rhombohedral Sc₂CdO₄ (scandium cadmium oxide) (space group R3m) / ωB97X / calculated energy gap: 8.77 eV
monoclinic AgBaSbSe₃ (space group P2₁/m) / r2SCAN0 / calculated energy gap: 2.08 eV
CuCdAlSe3 (space group Cm) / WC (remark: doubtful: the gap is so narrow that the bands may be crossed or inverted) / calculated energy gap: 0.08 eV
fluorite titanium dioxide (space group Fm-3m) / DFT (LDA) / calculated energy gap: 1.02 eV [experiment: TiO2 (phase not stated): band gap 3.05 eV (at T above 800 K)]
SeO2 (space group Ama2) / MN15-L / calculated energy gap: 4.40 eV
Hg4S2SeTe (space group R3m) / DFT-HSE06 / calculated energy gap: 0.00 eV
cubic intermetallic HfAuCuZn (space group F-43m) / DFT-HSE06 / calculated energy gap: 0.00 eV
Hg2Zn4SeTe5 (space group P3m1) / DFT-HSE06 / calculated energy gap: 0.67 eV